Simulation summary

orthorhombic P₂O₅(100) covered by cubic Au(110)
functional: r²SCAN+rVV10
remark: this method failed a lab check: work of separation
work of separation W_sep: 0.250 J m-2

cubic CaO(100) covered by W(100) [Im3̄m]
functional: r²SCAN+rVV10
remark: this method failed a lab check: work of separation
work of separation W_sep: 1.30 J m-2

Fm-3m Cu(100) on Fm-3m PaN(100)
functional: r²SCAN+rVV10
work of separation W_sep: 2.48 J m-2
minimum atom–atom distance between film and substrate: 3.08 angstrom
work function of Cu minus that of PaN: 1.91 eV

P21/c HfO2(10-1) on P21/m TiS3(001)
functional: r²SCAN+rVV10
work of separation W_sep: 0.532 J m-2
minimum atom–atom distance between film and substrate: 2.89 angstrom
interface dipole Δ: 0.789 eV